DFT results

Compound  Symmetry  System  Theory  Remark  Result
NaAlO2 (sodium metaaluminate)  P63/mmc  lattice fixed to that of AgAlO2  PBEsol+D3  doubtful  hole eff. mass (directional harmonic avg.) 1.013 mₑ
GaScAl2N4  I-4m2  -  v2-sregTM  -  hole eff. mass (directional harmonic avg.) 0.441 mₑ
Li2BaSiO4 (lithium barium orthosilicate)  I-42m  under biaxial strain of +2% in the (100) plane, other dimensions fixed  TASK  doubtful  hole eff. mass (directional harmonic avg.) 1.370 mₑ
SnPb7Se4Te4  Pm  -  rev-vdW-DF2  doubtful  hole eff. mass (directional harmonic avg.) 0.104 mₑ
RhTeCl  C2/m  shear strain of +2.4% between the [001] and [010] directions  r²SCAN+D3(BJ)  -  hole eff. mass (directional harmonic avg.) 1.212 mₑ; E(ε) − E(0) 1.324 meV/atom; τ 0.759 GPa
cubic perovskite barium titanium oxide  -  pressure: 16 GPa  PBEsol  doubtful  hole eff. mass (directional harmonic avg.) 1.044 mₑ
K2TaNbO6  Cm  +1% strain applied along the [001] axis  r2SCAN  doubtful  hole eff. mass (directional harmonic avg.) 1.652 mₑ
Ba4BiI5  Immm  -  r2SCAN  doubtful  hole eff. mass (directional harmonic avg.) 0.668 mₑ
Hf2Sn2S5Se3  P3m1  -  TM  -  hole eff. mass (directional harmonic avg.) 0.330 mₑ
Pb4SnS5  R-3m  -  r2SCAN  doubtful  hole eff. mass (directional harmonic avg.) 0.125 mₑ
In3PAs2  I-4m2  -  r2SCAN  -  hole eff. mass (directional harmonic avg.) 0.076 mₑ
CuGaSi2O6  R3  (0001)-plane biaxial strain: -1%  TASK  doubtful  hole eff. mass (directional harmonic avg.) 5.299 mₑ